According to optB88-vdW//r²SCAN+rVV10, the reaction [C4H10O3P]H* + Hf(NEtMe)4 → [C4H10O3P]Hf(NEtMe)3* + HNEtMe (Hf(NEtMe)4 = tetrakis(ethylmethylamido)hafnium) at a full inhibitor layer of butylphosphonic acid (bound by BuPO3H2 → PC4H10O3* + ½ H2; 5.7 per nm²) on bare Ru(0001) surface (cell footprint 1.57 nm²) (remark: not checked against measurements; a lower path may exist; from a constrained structure, not a true saddle; the reference layer relaxed to a lower form) has a transition-state energy (relative to the separated reactants) of 6.31 eV and an activation barrier (from the adsorbed state) of 7.24 eV.